Calculated properties

r²SCAN+rVV10 gives Sr-substituted rocksalt CaO (8 Sr_Ca per 16-f.u. cell) (P1, one SQS, σij = 0, pseudocubic frame with a ≤ b ≤ c) (remark: not checked against measurements; includes local shifts around the defects) a mean polar displacement Δ_Ca along a of 0.001 Å, a site-averaged Ca polar displacement δb of 0.000 Å, a mean Ca polar displacement ⟨uc⟩ of 0.000 Å and a formal-charge ionic polarization of 0.1 μC cm⁻².